{"formula": "Na2GeBr3Cl", "sg": "#38", "xc": "PBEsol", "remark": "doubtful: the cell and its end members may not have kept one structure", "mixing energy relative to Na2GeBr4 and Na2GeCl4 in the Cmmm structure [meV per atom]": 6.417}
{"formula": "Na2GeBr2Cl2", "sg": "#65", "xc": "WC", "remark": "doubtful: it includes the strain energy of another functional's geometry", "mixing energy relative to Na2GeBr4 and Na2GeCl4 in the Cmmm structure [meV per atom]": -9.303}